DFT results

Calculations on CGeSi2 (R3m) with PBE+D3(BJ) (remark: doubtful: it includes the strain energy of another functional's geometry) yield a formation energy of 0.35 eV/atom.